First-principles data

r2SCAN+rVV10//rev-vdW-DF2 gives NbF5 adsorbed on Si-terminated NbSi2(10-12) precovered with 6.5 CH3 per nm² (1.53 nm² cell) (remark: the same calculation in rev-vdW-DF2 missed its lab check on clean surfaces; the surface itself rearranges; an adsorbed state may be short-lived; may include a further rebuilding of the surface) an energy of adsorption (negative = exothermic) of -0.55 eV.
PBE0-D3(BJ) on r2SCAN+rVV10 geometries gives the reaction Si-O + NH3 → Si-NH2 + H-O of one molecule with one Si-O bond in low-density amorphous SiO2 network (at one 1.63 Å bond picked for a low transition state and for a low product, with the attacked Si bonded to 4 O, and the leaving O to 2 Si at an angle of 160° to the bond) (remark: the same calculation in r2SCAN+rVV10 missed its lab check on reaction energies; the glass is a bond-switching model) an E(product) − E(empty glass) − E(free molecule) of -0.17 eV.
HSE06 hybrid DFT gives the (C_Al–La_Al) defect complex in alpha-Al2O3 (in its lowest form at each charge) (remark: the supercell may bias an open shell's anisotropy; not checked against measurements) a change in formation energy per unit tensile biaxial strain in the (001) plane for charge state +2 with the Fermi level at the valence band maximum of -257 meV/%, a strain derivative of the defect formation energy for uniaxial stress along [100] (tensile strain positive), charge state +2, E_F at the VBM, minimum over defect orientations of -128 meV/% and a strain coefficient of the formation energy (tension positive) for uniaxial loading along [100] with free lateral relaxation, most positive over orientations, charge +2, Fermi level at E_V of -25 meV/%.
ωB97X-D3(BJ) gives the product complex in the RuH(PF3)4 + NH3 abstraction channel of the gas-phase RuH2(PF3)4 + NH2 reaction (doublet) a molar entropy at 298 K and 1 bar referenced to the isolated reactants of -111.7 J/(mol K), a net charge of the first reactant fragment from Hirshfeld population analysis of 0.02 e and a total spin population on the atoms of the first reactant of 0.88.
RPBE//rev-vdW-DF2 gives HCO adsorbed on Ru(0001) precovered with 1.3 dmpd per nm² (1.59 nm² cell, dmpd: 2,4-dimethylpentadienyl) (remark: the same calculation in rev-vdW-DF2 missed its lab check on clean surfaces; an adsorbed state may be short-lived) a ΔE_f (vs. CH4(g), H2O(g), H2(g)) of 1.75 eV.
RPBE gives Ru at the coincidence interface of Rh(111) with bcc Ta(110) (one solute atom per 0.75 nm², matched at 6:5 surface cells, rotated by 19.5°, Ta strained by -0.4% and -2.4%) (remark: the same calculation in r2SCAN missed its lab check; an idealized interface, with no sites tried inside the Ta; the conductor would break within itself first) a Δ(2γ_int) per solute atom in the Rice-Wang model, solute on the Ta fracture surface (negative = embrittling) of -0.41 eV.
r2SCAN meta-GGA gives an O atom (bonded to 2 In, 1 Ga and 1 Zn; 2.88 Å from the defect) at interstitial H (charge -1; as a hydroxyl; nearest metals Zn at 2.5 Å, Ga at 2.7 Å, In at 2.7 Å, Zn at 2.7 Å and In at 2.9 Å) in amorphous In-Ga-Zn oxide (In:Ga:Zn = 3:1:1) (remark: not checked against measurements; a learned potential made the glass; it may ionize in a larger cell; metals trap two of the electrons, and in HSE06 such forms are almost never as stable as charge +1; without the cell's charged background, about 0.2 eV higher per unit of positive charge; with the core hole its sign may differ) an initial-state O 1s core-level binding energy shift relative to the O average in the defect-free film of 0.28 eV and an initial-state ΔBE(O 1s) vs. the same atom without the defect of -0.15 eV.
PBEsol ΔSCF on r2SCAN+rVV10 geometries predicts that a C atom (in C8H19N2OW; bonded to 3 H and C; one of 6 alike) of the adsorbed product of the step O-W(NtBu)2(NMe2)* + H2O → O-W(NtBu)2(OH)* + HNMe2 (earlier: W(NtBu)2(NMe2)2 binds at O-H and loses NMe2 as HNMe2) on a-InGaZnO4 functionalized with OH at 6.9 groups/nm² (coverage 0.86 per nm²) (remark: its lab check passed, but had no case like this; one small patch, and a learned potential made the glass; the surface is metastable, as it has a lower form; the product may have lower forms) has a C 1s binding energy (referenced to the vacuum level of the adsorbate-free surface, calibrated to one measured line) of 289.50 eV.
r2SCAN+rVV10 predicts that an N atom (bonded to 5 Ta of the surface) of reacted NF3 (split into N (on Ta) and 3 × F (on Ta)) on clean Ta(110) surface (coverage 0.81 per nm²) (remark: other products may be lower) has a shortest N–Ta_surf bond distance of 1.98 Å, a maximum bond length r_max(N–Ta_surf) of 2.34 Å and a vertical distance above the highest heavy atom of the adsorbate-free surface of 0.2 Å.
r2SCAN meta-GGA gives N_i in diamond (C) (net spin 1 μB at charge 0 and 0 μB at charge -1) (remark: such energies were too low in their lab check) a photon energy of vertical emission on electron capture at charge 0, if radiative of 0.81 eV, an optical ionization energy (vertical) for electron detrapping from charge -1 of 0.92 eV, a vertical photoluminescence energy for hole capture at charge -1 of 3.44 eV and an E_opt (vertical), hole photoionization to the valence band from charge 0 of 3.55 eV.
GGA-PBEsol gives the band of the N-C stretch of CH2 bonded to C and N (mixed with the C-C stretch of CH3 bonded to C; rock of CH3 bonded to C; 2 modes per cell) at the reacting site after the step O-H* + Hf(NEtMe)4 → O-Hf(NEtMe)3* + HNEtMe on Ge(100)-(2×1) with 0.5 ML OH and 0.5 ML H (one of each on every dimer, OH all on one side of the row) (1.3 nm² cell) (remark: the product may have lower forms) an intensity-weighted ⟨ν̃_harm⟩ of 871 cm-1.
GGA-PBEsol gives Ca-doped wurtzite ZnO with Ca on 8.33% of cation sites ((0001) film at +3% biaxial strain, one quasi-random Zn44Ca4O48 cell, uniform polarization reversal through the layered hexagonal structure) (remark: the same calculation in r2SCAN+rVV10 missed its lab check; real films switch at far lower fields) an intrinsic E_c from the steepest slope of the path (forward) of 14.0 MV/cm and a theoretical intrinsic coercivity from the steepest slope of the polarization-reversal path, backward of 14.0 MV/cm.
PBEsol at r2SCAN's lattice predicts that F on O's site next to P on Si's site in HfSiO4 in I41/amd (charge -4, C1 symmetry, local vibrational mode: the 2nd highest of 3, mostly of atoms other than the defect's P and F, in a phonon gap) (remark: its lab check passed, but had no case like this; may lie within the host's longitudinal optical band) has a harmonic vibrational frequency of 691 cm-1.
optB88-vdW//rev-vdW-DF2 predicts that the reaction Cu(Cp)* + H* → Cu* + CpH* on Al/Cu-terminated θ-CuAl2(101) (remark: this method puts whole depositions too far uphill) has a reaction energy at infinite separation of the adsorbed species of 0.44 eV.
RPBE on r2SCAN+rVV10 geometries predicts that the short-circuited Ru(0001)/Pca2_1-Hf0.5Zr0.5O2(111)/Ru(0001) heterostructure (6 cation planes thick, ordered alloy, hcp Ru strained to fit the film, abrupt single-domain model, polarization counted from cubic fluorite, with Sn in place of all the outermost cations at its top interface, polarized away from the top interface) (remark: not checked against measurements; the film became distorted at an interface) has an out-of-plane electric field in the film (negative when opposite to the polarization) of -2.5 MV/cm.
harmonic transition-state theory on RPBE//rev-vdW-DF2 gives the reaction Mo(Cp)* → Mo(cyclo[CCHCHCHCH])* + H* on Mo/Si-terminated tetragonal MoSi2(110) a log10 k_f(200 °C) in s⁻¹ of 2.1, a log10 k_f(300 °C) in s⁻¹ of 3.8, a log10 k_f(400 °C) in s⁻¹ of 5.0 and a log10 of the reverse rate constant in s⁻¹ at 300 °C, per site at unit coverages of 8.5.